{"formula": "the reaction CH3N(CH3)CH2CH2N* → CH3N(CH2)CH2CH2N* + H* on Al-terminated Ni2Al3(10-11)", "xc": "harmonic transition-state theory on r2SCAN+rVV10//rev-vdW-DF2", "remark": "the same calculation in rev-vdW-DF2 missed its lab check on barriers", "log₁₀ of the forward rate constant kf (s⁻¹) at 200 °C": 0.3, "log₁₀ of the forward rate constant kf (s⁻¹) at 300 °C": 2.5, "log₁₀ of the forward rate constant kf (s⁻¹) at 400 °C": 4.1, "common logarithm of the rate constant of the back reaction in s⁻¹ per site, at 300 °C and unit coverages": -4.7}
{"formula": "Si3H8* → SiH3SiH2SiH2* + H* on Ni-precovered, Si-terminated NiSi2(111) (15.6 Ni/nm²)", "case": "in-plane cell area 1.15 nm²", "xc": "rev-vdW-DF2", "remark": "this method missed its lab check on clean surfaces' barriers; an adsorbate has partly split; an adsorbed state may be short-lived", "transition-state energy relative to the separately adsorbed products [eV]": 0.78}
{"formula": "tetragonal HfO2 (P42/nmc) whose O sites are 3.12% vacant, uncompensated", "case": "epitaxially constrained to the polar phase's +2% biaxially strained (111) plane, in its own most stable orientation, Hf32O62 cell", "xc": "r2SCAN+rVV10", "remark": "this method missed its lab check; the tetragonal cell is distorted, and is tetragonal only on average", "energy difference from the polar Pca2_1 film, E − E_film(Pca2_1) [meV per formula unit]": 51.3}
{"formula": "reconstructed F-terminated a-SiO2 surface", "case": "one impact of a neutral 25 eV Xe atom, incidence along the surface normal, lateral distance 0.56 Å to the F atom 1.4 Å below the top and 0.92 Å to the Si atom 2.3 Å below the top, slab temperature 0 K", "xc": "r²SCAN", "remark": "not checked against measurements; the slab is thin for this impact; one trajectory, not a mean; a learned potential made the glass", "permanent energy change of the relaxed substrate and any sputtered or scattered species at rest, referenced to the unbombarded substrate and free projectile [eV]": 3.92}